Calculated properties

According to DFT (PBEsol), an α-In2Se3-type monolayer of Ga2S3 at the transition state of uniform reversal with its dipole opposite to the polar form's (the polar form is taken with its fourfold metal below and sixfold above, in an applied vertical field D/ε0, positive upward, atoms held fixed) (remark: not checked against measurements) has an energy relative to its polar form at 2 V/nm of 101.71 meV per 5-atom cell.

According to DFT (PBEsol), an α-In2Se3-type monolayer of Ga2Se3 at the transition state of uniform reversal with its dipole like the polar form's (the polar form is taken with its fourfold metal below and sixfold above, in an applied vertical field D/ε0, positive upward, atoms held fixed) (remark: not checked against measurements) has an energy relative to its polar form at 2 V/nm of 67.69 meV per 5-atom cell.

According to r²SCAN+rVV10, an α-In2Se3-type monolayer of In2S3 at the transition state of uniform reversal with its dipole like the polar form's (the polar form is taken with its fourfold metal below and sixfold above, in an applied vertical field D/ε0, positive upward, atoms held fixed) (remark: not checked against measurements) has an energy relative to its polar form at 2 V/nm of 19.42 meV per 5-atom cell.